We ran r²SCAN+D3(BJ) on a sheet of monoclinic Ga1 In1 S1 Se1 (space group Cm) (1 layer) (remark: doubtful) and found that its electron affinity (EA) is 3.54 eV.
When neutral Cu on the Ta site (CuTa) in tetragonal tantalum copper germanide (TaCuGe2) (space group P4/nmm) (32-atom cell) is calculated with r2SCAN, the average outward breathing displacement of the defect's nearest neighbours is -0.009 Å and the largest displacement of a host atom is 0.057 Å.
When orthorhombic Pd-Ag-Hg compound Pd4AgHg2 (space group Immm) is calculated with PBEsol, the volume per atom is 16.2 Å^3/atom.
We ran WC on a (110) slab of tetragonal gold oxide (AuO) (space group I41/a) (9.6 Å film) and found that its E_vac − E_VBM is 6.34 eV.
We ran r2SCAN on SrAl2S4 (space group I422) and found that its CBM effective mass is 0.59 m₀.
When tetragonal Ge1 Si6 Sn1 Sr4 Zn8 (space group I-42m) is calculated with r2SCAN, the calculated density is 5.152 g cm⁻³, the average nearest-neighbor distance is 2.663 Å, the lattice parameter along the a axis is 6.129 Å, the unit-cell parameter c is 21.16 Å, the average distance between Ge and its 4 nearest neighbours is 2.564 Å and the average distance between Sn and its 4 nearest neighbours is 2.698 Å.
When rhombohedral Ti-Ta-Nb-Mo compound TiTa2NbMo4(11-20) surface (space group R-3m) (9.0 Å film) is calculated with PBEsol, the density of states within about 0.2 eV of the Fermi energy is 0.971 states/eV per atom.
We ran HSE06 on a neutral Ru vacancy in SrLaRu2Ge2 (space group P4mm) (24-atom cell, from the pure elements) (remark: doubtful: it includes the strain energy of another functional's geometry) and found that its formation energy E_f is 1.70 eV.
When rhombohedral Sc-Pt-Cu-Zn compound Sc4Pt2CuZn(11-20) surface (space group R-3m) (11.5 Å film) is calculated with MACE-MPA-0 (machine-learned potential), the surface energy σ is 1.08 J/m^2.
We ran r2SCAN on tetragonal Hf-Ru-Zn compound Hf3RuZn2(110) surface (space group P4/mmm) (6.9 Å film) and found that its work function Φ is 4.33 eV.
We ran PBEsol on tetragonal Mn-Pd-Al compound MnPdAl2(110) surface (space group P4/mmm) (4.0 Å film) and found that its density of states within about 0.2 eV of the Fermi energy is 0.654 states/eV per atom, its spin polarization near EF is -30.59 % and its largest local magnetic moment (spin contribution) is 2.922 μ_B.
We ran HSE06 on tetragonal Ca-Au-Al compound CaAuAl(100) surface (space group P4/nmm) (15.0 Å film) (remark: doubtful) and found that its density of states within about 0.2 eV of the Fermi energy is 0.469 states/eV per atom.
When tetragonal K1 La1 Na1 Nb1 O5(100) surface (space group P4/nmm) (5.8 Å film) is calculated with HSE06, the calculated min. direct gap is 4.148 eV.
We ran PBEsol on a (10-11) slab of trigonal lead ruthenium oxide (PbRu2O6) (space group P-31m) (13.4 Å film) and found that its surface energy σ is 0.62 J/m^2.
When orthorhombic scandium niobium boride (ScNbB3) (space group Cmcm) is calculated with optPBE-vdW (remark: doubtful: it includes the strain energy of another functional's geometry), the ΔHf is -0.81 eV per atom.
When monoclinic indium gallium aluminum arsenide (InGa3Al4As8) (space group C2) is calculated with HSE06, the calculated largest energy gap near the Fermi level is 1.664 eV and the calculated E_gap (HOMO-LUMO) is 1.664 eV.
When the (100) surface of WAgCu (space group I4mm) (10.9 Å film) is calculated with PBEsol, the work function Φ is 4.53 eV.
We ran r²SCAN+D3(BJ) on Sb substituting for Sn (SbSn) in monoclinic hafnium tantalum tin sulfide (HfTaSn2S8) (space group C2/m) (1 in 4) and found that its lattice parameter along the a axis is 24.46 Å, its b is 3.576 Å, its unit-cell parameter c is 6.215 Å, its average distance from the dopant site to its 6 nearest neighbors is 2.603 Å and its atomic volume change ΔΩ/Ω0 is 0.695 %.
When Ta substituting for vanadium (Ta_V) (site 2 of 4) in trigonal Zr-Nb-V compound ZrNb3V8 (space group P3m1) (1 in 24) is calculated with PBEsol, the density of states within about 0.4 eV of the Fermi energy is 1.118 states/eV per atom.
When Ir substituting for Zn (IrZn) in monoclinic zinc molybdenum oxide (ZnMoO4) (space group P2/c) (1 in 4) is calculated with r²SCAN+D3(BJ), the substitution energy E_sub is 3.40 eV.
When tetragonal iridium manganese oxide (IrMnO4) (space group I41md) is calculated with HSE06 (remark: doubtful: the run may have ended in a false, metastable or unconverged electronic or spin state), the calculated E_gap (HOMO-LUMO) is 0.113 eV and the largest local magnetic moment (spin contribution) is 2.969 μ_B.
When tetragonal Ge1 N2 Zn1(110) surface (space group I-42d) (8.0 Å film) is calculated with PBEsol, the electron affinity (EA) is 4.54 eV.
When hexagonal Pt-Ag compound PtAg5(10-10) surface (space group P-62m) (4.3 Å film) is calculated with r²SCAN+SOC, the density of states within about 0.2 eV of the Fermi energy is 0.331 states/eV per atom.
When a neutral Al-site vacancy (VAl) (6-fold site) in monoclinic Co-Ag-Cu-Al compound Co2AgCu2Al5 (space group Cm) (30-atom cell) is calculated with vdW-DF-cx (remark: doubtful: the average over energy may be far from the value at the Fermi level itself, and can even change the other way), the density of states within about 0.4 eV of the Fermi energy is 0.475 states/eV per atom.
When a (010) slab of scrutinyite (PbO2) (14.8 Å film) is calculated with HSE12s, the E_vac − E_VBM is 8.70 eV.
We ran MACE-MPA-0 (machine-learned potential) on tetragonal Y-Zr-Bi compound YZrBi (space group P4/nmm) and found that its volume per atom is 26.8 Å^3/atom.
When Pt substituting for Ir (PtIr) in hexagonal Mo-Ir-Rh compound Mo2Ir3Rh3 (space group P-6m2) (1 in 9) is calculated with PBEsol, the substitution energy E_sub is 0.17 eV.
We ran HSE03 on a (11-20) slab of rhombohedral yttrium scandium aluminum oxide (Y2ScAlO6) (space group R-3) (10.9 Å film) and found that its E_vac − E_VBM is 6.78 eV.
We ran TM on hexagonal Hf-Ta-Pd compound HfTaPd6 (space group P63/mmc) and found that its density of states within about 0.4 eV of the Fermi energy is 0.351 states/eV per atom.
We ran HSE06 on monoclinic Pb3 Se2 Sn2 Te3 (space group C2/m) and found that its calculated bandgap is 0.44 eV.
When monoclinic Ba-In-Bi compound Ba2In3Bi2 (space group C2/m) is calculated with HSE06, the calculated bandgap is 0.00 eV.
We ran r²SCAN+rVV10 on Sn substituting for Se (SnSe) in 1T-TiSe2 (1 in 18) and found that its substitution energy E_sub is 2.38 eV.